Simulation summary

LDA gives the neutral hydrogen vacancy (site 3 of 3) in H3NaO2 (Pbca) (48 atoms/cell) a net spin moment of the cell of 1.002 μB.
PBEsol0 gives an iridium substitutional on titanium in lithium niobate-type MgO3Ti (12.5% Ir doping) a net spin moment of the cell of 1 μB and a largest spin moment on one atom of 0.706 μB.
SCAN gives Cu substituting for Co in Mn2CoAl (F-43m) (25% Cu) a net spin moment of the cell of 34 μB and a largest spin moment on one atom of 3.801 μB.
vdW-DF2 gives an iridium substitutional on indium in rhombohedral In2O3 (1/12 substitution) a net spin moment of the cell of 0.060 μB and a largest spin moment on one atom of 0.042 μB.
optB86b-vdW gives a neutral hydrogen interstitial in F6LiPdRb (P312) (27 atoms/cell) a net spin moment of the cell of 1 μB and a largest spin moment on one atom of 0.646 μB.
SCAN+rVV10 gives the neutral cadmium self-interstitial in Cd5S3Te3Zn (Cm) (36 atoms/cell) (remark: doubtful) a net spin moment of the cell of 0.248 μB and a largest spin moment on one atom of 0.049 μB.
r2SCAN gives the neutral barium vacancy (site 1 of 2) in Ba2BiNbO6 (R3) (30 atoms/cell) (remark: doubtful: the moment doesn't fit the electron count, so bands are partly filled on this k-mesh) a net spin moment of the cell of 0.875 μB and a largest spin moment on one atom of 0.097 μB.
r2SCAN predicts that the neutral indium vacancy (site 2 of 4) in AlIn4P4Sb (Cm) (30 atoms/cell) (remark: doubtful: the moment doesn't fit the electron count, so bands are partly filled on this k-mesh) has a net spin moment of the cell of 1.444 μB and a largest spin moment on one atom of 0.359 μB.
PBEsol+SOC predicts that Zr substituting for Zn in wurtzite ZnSe (P63mc) (1 in 24) (remark: doubtful: the moment doesn't fit the electron count, so bands are partly filled on this k-mesh) has a net spin moment of the cell of 1.744 μB, a largest spin moment on one atom of 0.969 μB and a largest orbital moment on one atom, in size of 0.058 μB.
Hartree-Fock gives the neutral strontium vacancy (3-fold site) in BrHN2Sr4 (R-3m) (32 atoms/cell) a net spin moment of the cell of 2 μB and a largest spin moment on one atom of 0.833 μB.
HLE16 predicts that a neutral gallium antisite on the phosphorus site (site 2 of 2) in Al5GaP3Sb3 (Pmm2) (24 atoms/cell) (remark: doubtful: the moment doesn't fit the electron count, so bands are partly filled on this k-mesh) has a net spin moment of the cell of 1.777 μB and a largest spin moment on one atom of 0.365 μB.
PBEsol gives a sodium substitutional on lanthanum (site 1 of 2) in alpha-La2O9W2 (1/4 substitution) a net spin moment of the cell of 0.000 μB and a largest spin moment on one atom of 0.400 μB.
PBEsol gives the neutral potassium vacancy in Cr2K2O8Sr (R-3m) (26 atoms/cell) (remark: doubtful) a net spin moment of the cell of 0.261 μB and a largest spin moment on one atom of 0.170 μB.
TASK predicts that the neutral gallium vacancy (next to 3 N and 1 P) in Al2Ga4N3P3 (R3) (24 atoms/cell) has a net spin moment of the cell of 0.999 μB and a largest spin moment on one atom of 0.243 μB.
r2SCAN predicts that the neutral barium vacancy in BaCoO5Ru (C2/c) (32 atoms/cell) (remark: doubtful) has a net spin moment of the cell of 6 μB and a largest spin moment on one atom of 2.830 μB.
PBEsol gives an antimony substitutional on tellurium (next to 3 Cd and 1 Zn) in CdSe2Te3Zn4 (Cm) (1/9 substitution) (remark: doubtful: the moment doesn't fit the electron count, so bands are partly filled on this k-mesh) a net spin moment of the cell of 0.556 μB and a largest spin moment on one atom of 0.106 μB.
PBEsol predicts that a chlorine substitutional on oxygen in InO3Sc (R-3) (16.7% Cl doping) (remark: doubtful) has a net spin moment of the cell of 0.260 μB and a largest spin moment on one atom of 0.097 μB.
r2SCAN predicts that an arsenic substitutional on silicon in ilmenite-type MgO3Si (1/8 substitution) has a net spin moment of the cell of 1 μB and a largest spin moment on one atom of 0.244 μB.
HSE12s predicts that a neutral Cu vacancy in PdNiCu (I4mm) (27-atom cell) (remark: doubtful) has a net spin moment of the cell of 9.237 μB.
r2SCAN predicts that a bromine substitutional on oxygen (site 1 of 3) in CrFO4Y (C2/m) (1/16 substitution) has a net spin moment of the cell of 1 μB and a largest spin moment on one atom of 0.782 μB.
HSE06 gives a neutral Al vacancy in InGa2AlP4 (P3m1) (32-atom cell) (remark: doubtful) a net spin moment of the cell of 0.500 μB and a largest spin moment on one atom of 0.075 μB.
BEEF-vdW predicts that a neutral Si vacancy in Ba3Fe3Si2TaO14 (P321) (46-atom cell) (remark: not the ground state) has a net spin moment of the cell of 28 μB and a largest spin moment on one atom of 3.926 μB.
LDA gives Zr substituting for Sc in NaScP2S6 (Fdd2) (1 in 4) a net spin moment of the cell of 1 μB and a largest spin moment on one atom of 0.547 μB.
PBE0 predicts that a neutral tungsten antisite on the selenium site (site 1 of 3) in Mo3Se6Te2W (Imm2) (24 atoms/cell) has a net spin moment of the cell of 2 μB and a largest spin moment on one atom of 1.329 μB.
r2SCAN gives a gold substitutional on palladium in Fe3MnNiPd (Pm) (1/6 substitution) (remark: doubtful: a reported test of magnetic order or of stability may not show what is said of it) a net spin moment of the cell of 81.39 μB and a largest spin moment on one atom of 3.663 μB.
r2SCAN gives a silver substitutional on nickel in BaNiO3 (P63mc) (1/6 substitution) (remark: doubtful) a net spin moment of the cell of 1 μB and a largest spin moment on one atom of 0.335 μB.
EV93 predicts that a cadmium substitutional on gallium in hexagonal GaO3Y (P63cm) (1/6 substitution) has a net spin moment of the cell of 1.01 μB and a largest spin moment on one atom of 0.158 μB.
TASK gives Te substituting for Br in ZrSe2Br2 (C2/m) (1 in 12) a net spin moment of the cell of 0.996 μB and a largest spin moment on one atom of 0.491 μB.
r2SCAN+D3(BJ) predicts that Ta substituting for V in VSe (Cmcm) (1 in 16) has a net spin moment of the cell of 0.000 μB and a largest spin moment on one atom of 2.544 μB.
PBEsol gives Bi substituting for Po in Cs2PoI6 (Fm-3m) (1 in 4) (remark: doubtful: the moment doesn't fit the electron count, so bands are partly filled on this k-mesh) a net spin moment of the cell of 0.685 μB and a largest spin moment on one atom of 0.043 μB.
LDA gives As substituting for O (2-fold site) in MgV2O6 (C2/m) (1 in 36) a net spin moment of the cell of 1 μB and a largest spin moment on one atom of 0.545 μB.
LDA predicts that Co substituting for Mg in wurtzite MgSe (P63mc) (1 in 24) has a net spin moment of the cell of 3 μB and a largest spin moment on one atom of 2.313 μB.